When Ti on Hf's site next to Y on Hf's site in HfO2 [Pca21] (charge 0, spin 1/2, about C1 symmetry, nucleus: Ti with 7 O at 1.88 to 2.29 Å, part of the defect, 2.15 Å from the atom with the most spin) is calculated with HSE06 (remark: not checked against measurements; a lower, rearranged state exists; the electron may be partly the host's own; the sign means little, as η is near 1), the e²qQ/h of ⁴⁷Ti is 32.5 MHz and the η is 0.98.

We ran RPBE//rev-vdW-DF2 on the ScI3 adsorbate on the Al3Sc(111) slab with mixed Al–Sc termination and a pre-existing I adlayer of 5.2 atoms/nm² (cell cross-section 1.16 nm^2) (remark: the same calculation in rev-vdW-DF2 missed its lab check on clean surfaces; an adsorbed state may be short-lived) and found that its energy of adsorption (negative = exothermic) is 1.27 eV and its ΔΔE_ads vs. clean surface (positive = weaker binding) is 3.48 eV.

We ran LC-ωPBE-D3(BJ)/SMD//B3LYP-D4 on hydrolysis of the B-O bond in B(OH)2-OSi(OH)3 (a borosilicate glass cluster model) by water in aqueous solution (with 1 more explicit water, in pure H2O, adduct-forming associative path) (remark: this method missed its lab check) and found that its Gibbs free energy of the reactant complex relative to the separated reactants at 25 °C is 15.2 kJ/mol, its activation free energy from the separated reactants to the first transition state (B–O bond formation) at 25 °C is 44.2 kJ/mol, its free energy of the adduct intermediate relative to the isolated reactants at 25 °C is 39.2 kJ/mol, its Gibbs free energy of TS2 (B–O bond cleavage with 2 H transfers) relative to the separated reactants at 25 °C is 79.3 kJ/mol and its product-complex free energy at 25 °C, referenced to the free reactants is 18.9 kJ/mol.

We ran DD-PBE0 on a substitutional fluorine impurity (F_O) in an amorphous oxide of In and Ga in the atomic ratio 1:5 (in place of an O atom that was bonded to four Ga atoms at 1.89, 1.93, 2.06 and 2.28 Å) (remark: a learned potential made the glass; not checked against measurements; one site in one model; one of its charges may have a lower form; includes a lasting rearrangement of the glass) and found that its (+/-) thermodynamic transition level below the conduction band edge is -0.46 eV.